Computed values

compound & symmetry & case & method & remark & electron work function [eV] \\
\hline
CoCu2 & - & (001) film, thickness of about 11 Å, with substitution of the outermost Cu by Ru & PBEsol & - & 5.35 \\
NiH & - & (001) film, about 9 Å thick, with Li for the outermost Ni & PBE & - & 2.86 \\
Ta2PdS6 & C2/m & sheet, 2 layers & LDA & - & 5.85 \\
CN3Nb2V2 & No. 8 & (0 1 0) facet, 7.6 Å thick & revPBE & - & 3.23 \\
CMoTi & No. 156 & (11-20) facet, 4.5 Å thick & PBE & - & 3.54 \\
NiPt & - & (110) film, about 8 Å thick ({100} on the underlying cubic axes) & PBEsol & - & 5.38 \\
Ti2NbCN2 & Immm & (001) surface, 9.1 Å film & PBEsol & - & 3.19 \\
HfMoSi & Pnma & (001) surface, 12.2 Å film & PBEsol & - & 4.35 \\
silver bismuth sulphide & No. 166 & (11-20) facet, 6.0 Å thick & PBEsol & - & 4.55 \\
TaN & - & (10-10) film, about 8 Å thick, with V for the outermost Ta & PBE & - & 3.78 \\
ZrGeSi & Fdd2 & (010) surface, 4.6 Å film & optB88-vdW & - & 3.84 \\
Nb2WMo2 & C2/m & (100) surface, 6.5 Å film & PBEsol & - & 3.60 \\
IrNiSi2 & No. 31 & (1 0 0) facet, 5.2 Å thick & PBE & - & 4.80 \\
SSeTi & No. 156 & sheet, thickness 1 layer & LDA & doubtful & 5.63 \\
Y2C2IBr & - & neutral Br-on-I antisite in a sheet, 24-atom cell & PBEsol & doubtful & 4.62 \\
LiNb2O5 & Pmmn & (010) surface, 12.1 Å film & PBE & - & 3.35 \\